Simulation summary

Compound & Symmetry & Case & experiment & Theory & Result \\
\hline
CsLa$_3$SnTe$_3$ & P2$_1$/m & - & - & r²SCAN+rVV10 & calculated density 5.61 g cm⁻³; decomposition energy (negative if stable) 18 meV atom⁻¹; cohesive energy of the solid 4.64 eV per atom \\
LiBiTeO6 & P42nm & - & - & hybrid DFT (HSE06) & calculated smallest direct gap 1.70 eV \\
Bi$_2$O$_3$ & P2$_1$/m & - & Bi2O3 (monoclinic, P21/c): formation enthalpy = -574 kJ/mol (298 K) & r²SCAN+rVV10 & heat of formation -1.25 eV per atom \\
BBi$_2$Hf$_2$Tl$_3$ & P-3m1 & - & - & r²SCAN+rVV10 & magnetization M 0.00 μB per atom \\
B$_8$Cd$_{14}$O$_{25}$ & P1 & - & - & DFT (r2SCAN) & calculated electronic band gap 1.24 eV \\
Ba$_2$HfO$_3$RuSi & P4/nmm & - & - & DFT (r2SCAN) & magnetization M 0.00 μB per atom \\
Cu$_2$O$_4$TiZn & P2/m & - & - & DFT (r2SCAN) & calculated density 5.52 g cm⁻³; decomposition energy (negative if stable) 51 meV atom⁻¹; cohesive energy of the solid 4.97 eV per atom \\
BaO$_2$Pt & Pnma & (001) surface, on: cation & - & DFT (r2SCAN) & energy change upon CO adsorption on a metal or metalloid ion -0.48 eV; energy change upon H$_2$O adsorption on a metal or metalloid ion -1.14 eV; adsorption energy difference (CO minus H$_2$O) at a metal or metalloid cation site 0.66 eV \\
Ag$_{32}$F$_{38}$InLi$_7$O$_2$ & P-4 & spin-unpolarized & - & DFT (r2SCAN) & atomic volume 13.0 A^3/atom \\
CuMnS$_2$ & Pnma & - & - & DFT (r2SCAN) & bulk elastic modulus 74 GPa \\
Ca$_2$O$_5$Pd$_3$ & Cmmm & - & - & hybrid DFT (HSE06) & calculated electronic band gap 1.02 eV \\
NiW4S8 & P63mc & - & - & r²SCANh & heat of formation -0.79 eV per atom \\